formula, symmetry, system, method, result
TaWCo3, Cc, -, r2SCAN meta-GGA, density of states N(E) averaged over approximately E_F ± 0.4 eV 0.785 states/eV per atom; mixing energy relative to Ta2Co3 and W2Co3 in the Fdd2 structure -7.165 meV atom⁻¹
Sb3AsTe3, C2/m, "neutral antimony vacancy (site 1 of 3), simulation box of 42 atoms", r2SCAN+D3(BJ), density of states N(E) averaged over approximately E_F ± 0.4 eV 0.217 states/eV per atom